Simulation summary

When a sheet of CdSn5O6 (Pm) (1 layer) is calculated with r²SCAN+D3(BJ) (remark: doubtful), the valence band maximum below the vacuum level is 4.99 eV.